Computed values

| Compound | Symmetry | Case | Theory | Remark | Result |
|---|---|---|---|---|---|
| HfO$_{2}$ in the antipolar Pbca structure, dual-substituted on the cation sublattice with 6.25% Y and 6.25% Ta | - | coherent with the (001) plane of the polar phase at -2% biaxial strain, in its own most stable orientation, one SQS supercell (Hf$_{28}$Y$_{2}$Ta$_{2}$O$_{64}$) | DFT (PBEsol) | not checked against measurements | shortest edge of the pseudocubic cell 4.929 Å; middle edge of the pseudocubic cell 5.130 Å; longest edge of the pseudocubic cell 5.229 Å |
| bixbyite In$_{2}$O$_{3}$ | - | F$_{i}$-Zn$_{In}$ complex, charge -1, spin 1/2, on the In site with 6 O at a mean 2.18 Å, about C1 symmetry, nucleus: In with 6 O at 2.11 to 2.24 Å, 3.53 Å from the atom with the most spin | DD-PBE0 on HSE06 geometries | - | quadrupole coupling eQVzz/h of ¹¹⁵In 127 MHz; net spin on the atom (in its Voronoi cell) -0.001 electrons |
| amorphous In-Ga-O with In:Ga = 1:2 | - | O atom (neighbours Ga at 1.86 Å (which has 4 O), Ga at 2.12 Å (5 O), In at 2.18 Å (6 O), In at 2.20 Å (6 O)), pristine, quenched model 1, 1 eV broadening, energies calibrated against the measured ZnO peak | r2SCAN with half a core hole | such values missed their lab check; a learned potential made the glass | onset of the O K-edge absorption (where the cross-section reaches 0.25 Mb) 532.32 eV; centroid of the O K-edge absorption (over 528 to 548 eV) 538.99 eV; peak energy of the O K-edge absorption (1st of 3 peaks) 534.8 eV; peak energy of the O K-edge absorption (2nd of 3 peaks) 538.9 eV; peak energy of the O K-edge absorption (3rd of 3 peaks) 544.4 eV |
| (0001) face of bare ruthenium | - | ordered monolayer of the phosphonic acid C6H6F9O3P (R-PO(OH)2 → RPO3H* + ½ H2, R = 1H,1H,2H,2H-perfluorohexyl), coverage 3.17 molecules nm⁻², 2 per surface cell | rev-vdW-DF2 | not checked against measurements | reaction energy per molecule (from the uncoated surface and the gas, negative if favourable) -2.42 eV; reaction energy per area (from the uncoated surface and the gas, negative if favourable) -7.7 eV/nm²; work function of the uncoated surface 5.33 eV |
| NTa$_{2}$ | P$\bar{3}$1m | vacancy-mediated iridium diffusion, substituting for Ta, as a complex with a vacant Ta site | optB86b-vdW on r2SCAN geometries | not checked against measurements | solute-vacancy binding energy (positive if they attract) 0.36 eV |
| amorphous BN (sp²-bonded) containing one interstitial Ir atom | - | charge +1, Fermi level at the gap centre, ⟨lowest-energy site⟩ averaged over the simulation cells | PBEsol on r2SCAN geometries | not checked against measurements; the glass is a bond-switching model; the guest binds to a flaw of the glass in some cells; the glass settled further in some cells | solution energy (against bulk Ir) 2.91 eV; solution energy (against a free Ir atom) -5.46 eV |
| amorphous Ga-Zn-O with Ga:Zn = 1:5 | - | O atom (bonded to 1 Ga and 2 Zn; 2.79 Å from the defect) at interstitial H (charge -1; as a hydroxyl; nearest metals Ga at 2.4 Å, Zn at 2.4 Å, Zn at 2.8 Å, Zn at 3.0 Å and Zn at 3.1 Å) | LAK on r2SCAN geometries | such values missed their lab check; a learned potential made the glass; metals trap two of the electrons, and in HSE06 such forms are almost never as stable as charge +1; includes a lasting rearrangement of the glass | quadrupole coupling C_Q of ¹⁷O 5.00 MHz |
| amorphous Ga-Zn-O with Ga:Zn = 2:1 | - | O atom (bonded to 3 Ga; 3.58 Å from the defect) at interstitial H (charge -1; as a hydroxyl; nearest metals Ga at 2.5 Å, Zn at 2.5 Å, Zn at 2.5 Å, Zn at 2.6 Å and Ga at 2.7 Å) | r2SCAN meta-GGA | not checked against measurements; a learned potential made the glass; metals trap two of the electrons; includes a lasting rearrangement of the glass; without the cell's charged background, about 0.2 eV higher per unit of positive charge; with the core hole its sign may differ | initial-state O 1s binding-energy shift (relative to its element's mean in the defect-free film) 0.48 eV; initial-state O 1s binding-energy shift (relative to the same atom without the defect) 0.09 eV |
| clean (110) facet of RuAl | - | ordered monolayer of the carboxylic acid C7H5F9O2 (R-COOH → RCOO* + ½ H2, R = 1H,1H,2H,2H-perfluorohexyl), coverage 3.19 molecules nm⁻², 2 per surface cell | optB88-vdW on rev-vdW-DF2 geometries | not checked against measurements; r2SCAN+rVV10's magnetism here may be an artefact | reaction energy per molecule (from the uncoated surface and the gas, negative if favourable) -2.01 eV |
| bare In0.5Ga0.5As(110) | - | C atom (bonded to H and 2 C; one of 5 alike) of intact adsorbed aniline, coverage 0.69 per nm² | PBEsol ΔSCF on r2SCAN+rVV10 geometries | not checked against measurements; the alloy is an ordered stand-in | core-level C 1s binding-energy shift (relative to C bonded to H and 2 C in gaseous aniline, a mean over 5 such atoms) -0.29 eV |
| elementary step SiH$_{3}$CH$_{3}$* → CH$_{3}$* + SiH$_{3}$* on the Si-terminated tetragonal WSi$_{2}$(112) slab bearing 12.9 O per nm² | - | surface cell area 1.24 nm² | harmonic transition-state theory on RPBE//rev-vdW-DF2 | the surface itself rearranges; the layer rearranges into a higher form than its reference, and a lower one may exist; may include a further rebuilding of the surface | log10 of the forward rate constant in s⁻¹ (200 °C) -28.5; log10 of the forward rate constant in s⁻¹ (300 °C) -21.4; log10 of the forward rate constant in s⁻¹ (400 °C) -16.5; log10 of the backward rate constant in s⁻¹ (300 °C, per site at unit coverages) -16.4; log10 of the reaction probability per collision from the gas (300 °C, if the layer doesn't block it) -38.0 |
| TiCp2 adsorbed on Si/Ti-terminated Ti5Si3(0001) | - | - | RPBE//rev-vdW-DF2 | the same calculation in rev-vdW-DF2 missed its lab check; the program warned about an electronic state | formation energy (against Ti(s), CH4(g) and H2(g)) 10.80 eV |
| amorphous Si3N4 with 4.3 NH2 and 4.3 NH per nm² | - | etch step (*N)3Si(NH2) + HCl(g) → (*N)2SiCl(NH2) + *NH (HCl breaking the Si-N back bond), site with one Si atom initially bonded to four N atoms (1.73, 1.73, 1.79, 1.79 Å), 1.16 nm² surface cell | RPBE//r2SCAN+rVV10 | r2SCAN+rVV10 missed its lab check on barriers; a higher saddle may lie on the way; its edge-sharing tetrahedra may be unusually reactive; one patch of a glass that a learned potential made; one site of one small amorphous model; the saddle covers only a later part of the step; the surface is metastable, as it has a lower form | activation barrier (from the adsorbed state) 1.59 eV; transition-state energy (relative to the separated reactants) 0.84 eV |
| CH$_{2}$OH* → HCHO* + H*, Al/Cu-terminated η2-CuAl(001), axes b < c < a | - | - | r2SCAN+rVV10//rev-vdW-DF2 | the same calculation in rev-vdW-DF2 missed its lab check | activation barrier from the adsorbed reactant 0.79 eV |
| amorphous In-Ga-Zn-O (In:Ga:Zn = 2:3:1) | - | O atom (neighbours Ga at 1.84 Å (which has 4 O), In at 2.10 Å (5 O), In at 2.18 Å (6 O)), quenched, defect-free, sample ID 8 | r2SCAN meta-GGA | not checked against measurements; a learned potential made the glass | initial-state O 1s binding-energy shift (relative to its element's mean in the defect-free film) -0.38 eV |
| IrSi | Pnma | migration of the fluorine interstitial, parallel to [010], the direction of highest diffusivity, in 1 bar HF + 1 bar H$_{2}$, treated as a dilute solid solution with no compound phases, at equilibrium F replaces one Si and pushes it off its site | r2SCAN+rVV10 + harmonic transition-state theory on rescaled r2SCAN geometries and vibrations | not checked against measurements; the barrier along one axis is at rougher settings; one hop wasn't confirmed by a DFT saddle, so a barrier may be higher | log10 of the permeability in atoms/(m s) (100 °C) -33.1; log10 of the permeability in atoms/(m s) (400 °C) -10.9; log10 of the permeability in atoms/(m s) (800 °C) -0.5 |
| amorphous In-Zn-O with In:Zn = 1:2 | - | In atom (bonded to 5 O at 2.06 to 2.31 Å), quenched, defect-free, sample ID 5 | r2SCAN meta-GGA | such values missed their lab check, which had only other elements; a learned potential made the glass; the sign means little, as η is near 1 | quadrupole coupling C_Q of ¹¹⁵In 229 MHz; field-gradient asymmetry η 0.97 |
| NZr | Fm$\bar{3}$m | point defect Hf$_{Zr}$ | r2SCAN meta-GGA | not checked against measurements | solution energy (against bulk Hf and bulk Zr) 0.08 eV |
| sapphire (Al$_{2}$O$_{3}$) | - | La$_{Al}$-Ga$_{Al}$ complex, charge +1, spin 1/2, about C1 symmetry, nucleus: Al with 6 O at 1.85 to 1.98 Å, 1.87 Å from the atom with the most spin | r2SCAN on HSE06 geometries | the isotropic part lacks core polarization | isotropic ²⁷Al hyperfine coupling a -12.1 MHz; axial ²⁷Al hyperfine coupling b (A∥ = a + 2b) 0.64 MHz |
| hydroxylated m-HfO$_{2}$ ($\bar{1}$11) bearing 2.3 on-top OH/nm² and 2.3 bridge-bonded OH/nm² | - | one impact of a neutral 50 eV Ar atom, incident along the normal, aimed at a point 0.1 Å from the highest Hf atom, on a line that passes 1.78 Å from O 0.7 Å below the top and 0.10 Å from Hf 1.7 Å below the top, slab at 0 K | r2SCAN molecular dynamics | not checked against measurements; the pseudopotentials make the closest collision's repulsion too high; a longer run might end differently; one trajectory, not a mean | number of the slab's bonds left broken 0.00 |
| amorphous In-Ga-Zn-O (In:Ga:Zn = 10:1:1) | - | In atom (bonded to 5 O; to 6 O without the defect; 3.01 Å from the defect) at interstitial H (charge -1; as a hydroxyl; nearest metals In at 2.5 Å, In at 2.6 Å, In at 2.7 Å, In at 2.7 Å and In at 3.0 Å) | LAK on r2SCAN geometries | such values missed their lab check, which had only other elements; a learned potential made the glass; it may ionize in a larger cell; metals trap two of the electrons, and in HSE06 such forms are almost never as stable as charge +1; includes a lasting rearrangement of the glass | quadrupole coupling C_Q of ¹¹⁵In -85 MHz |
| ordered In$_{0.125}$Al$_{0.875}$N | Cm | point defect Re$_{Al}$, atomically ordered alloy, substitution at the 4b Wyckoff site, 4 neighbouring N atoms, average site–N distance 1.90 Å | r2SCAN with HSE06 band edges | spin-orbit coupling matters here, and is left out; less sure for a partly filled d or f shell; a charge may not be stable; an unsure finite-size correction; the host's gap may be too narrow | transition level above valence band (+4/+3) 0.21 eV; transition level below conduction band (+4/+3) 4.32 eV |
| (100) surface of Si$_{0.5}$Ge$_{0.5}$ whose dimers each carry OH on silicon and H on germanium, on alternate sides of the row | - | etch step (*Ge)2(*GeH)Si(OH) + HF(g) + HF(g) → (*Ge)2(*GeH)SiF + HF(g) + H2O(g) (HF replacing OH, with a second HF as the proton's relay), reacting Si: initial d(Si-O) = 1.66 Å, d(Si-Ge) = 2.39, 2.39, 2.46 Å, 1.66 Å bond broken, 1.22 nm² supercell | transition-state theory on r2SCAN+rVV10 | this method missed its lab check on barriers; one random arrangement of the alloy | log10 of the rate constant of crossing the barrier in s⁻¹ (from the adsorbed state, 25 °C) -4.0; log10 of the rate constant of crossing the barrier in s⁻¹ (from the adsorbed state, 250 °C) 2.8; log10 of the rate constant of crossing the barrier in s⁻¹ (from the adsorbed state, 600 °C) 6.4 |
| amorphous SiO$_{2}$ surface model (OH coverage = 4.1 nm⁻²) | - | band of the C-H stretch of CH bonded to two C and Ru (4 modes per cell) at the reacting site before the step O-H* + O-Ru(EtCp)* → (O)2Ru* + EtCpH (earlier: Ru(EtCp)(dmpd) binds at O-H and loses dmpd as Hdmpd; dmpd = 2,4-dimethylpentadienyl), cell area 1.5 nm² | rev-vdW-DF2 | such values missed their lab check in r2SCAN+rVV10; one small patch, and a learned potential made the glass | harmonic wavenumber (intensity-weighted mean) 3126 cm-1 |
| the aqueous cleavage of the Ga-As bond of Ga(OH)2(H2O)-AsH2 (a cluster model of GaAs) by HCl | - | 3 further explicit waters, etchant at 1 mol/L, its parts already together, an alternative to the lowest path found, direct path with no adduct | ωB97M-V/SMD//B3LYP-D4 | this method missed its lab check; the metal has fewer neighbors than in many solids, so may react far more easily than its film; the metal may hold too few waters; ωB97M-V's barriers on metals are below measured ones | Gibbs energy barrier at 25 °C (largest rise from the reactants or any minimum reached first) 90.6 kJ/mol |
| ZrO$_{2}$ (polar orthorhombic Pca2₁) doped with Er on 6.25% of the cation sublattice and charge-balanced by vacancies on 1.56% of O sites | - | -2% biaxially strained (001) film, disorder represented by a single Zr$_{30}$Er$_{2}$O$_{63}$ SQS, concerted polarization flip via Pbcm as the oxygens pass between cations from one side of their plane to the other | r2SCAN+rVV10 | - | mean travel of the anions relative to the cations 0.707 Å; effective charge of an anion over its travel -1.96 e |
| transition state 2 for oxidative attack of aqueous H$_{2}$O$_{2}$ on the Cd-Se bond of the CdSe model cluster Cd(OH)(H$_{2}$O)$_{2}$-SeH | - | 3 further explicit waters, etchant at 1 mol/L, multistep oxidation; at this point: Se-O forms, Cd-Se breaks, O-O breaks and H transfer | ωB97M-V/SMD//B3LYP-D4 | probably too high, as this functional overestimates saddles with a long O-O bond | Cd-Se Wiberg bond order (bond to the leaving group) 0.24; intrinsic atomic orbital charge on the central Cd 1.53 e; intrinsic atomic orbital charge on the leaving Se -0.53 e |
| a Si dangling bond (backed by two Si and one O) near the interface of Al2O3 on Si(001) | - | 0.6 Å into the Si from interface 2, the lower (001) face of Si against Al2O3, total charge 0, reaction: Si-H → bare Si + H on a nearby anion | HISS | one path at one site in one model; the same calculation in HSE06 missed its lab check | forward barrier 2.41 eV; reverse barrier 0.44 eV; reaction energy (final less initial state) 1.97 eV |
| the reaction C2H6* → 2 CH3* on Al-terminated D023-ZrAl3(110) | - | - | optB88-vdW//rev-vdW-DF2 | not checked against measurements | reaction energy (each species adsorbed separately) -0.01 eV |
| decomposition of adsorbed WO(C$_{6}$H$_{6}$) to adsorbed WO and adsorbed C$_{6}$H$_{6}$ on the W(110) surface | - | - | harmonic transition-state theory on r2SCAN+rVV10//rev-vdW-DF2 | the same calculation in rev-vdW-DF2 missed its lab check on barriers; an adsorbate's ring lies on the surface, and has nearly left its metal | log10 of the forward rate constant in s⁻¹ (200 °C) 1.9; log10 of the forward rate constant in s⁻¹ (300 °C) 3.9; log10 of the forward rate constant in s⁻¹ (400 °C) 5.3 |
| MoO$_{2}$Cl$_{2}$ on the GaN(10$\bar{1}$0) surface, terminated by F on the outermost Ga and H on the outermost N, one per atom | - | coverage 1.01 per nm², reacted: MoO2FCl2 (with F from the surface, on F and Ga) | RPBE-D3//r2SCAN+rVV10 | not checked against measurements; other products may be lower | reactive adsorption energy from the gas (negative if exothermic) -0.87 eV |
| InGaZnO$_{4}$ with an amorphous structure | - | O atom (bonded to 3 In and 1 Zn; 3.96 Å from the defect) at interstitial H (charge +1; as a hydroxyl; nearest metals Ga at 2.6 Å, In at 2.7 Å, In at 2.7 Å, Ga at 3.0 Å and Zn at 3.4 Å) | LAK on r2SCAN geometries | such values missed their lab check; a learned potential made the glass; includes a lasting rearrangement of the glass; the sign means little, as η is near 1 | quadrupole coupling C_Q of ¹⁷O 2.30 MHz |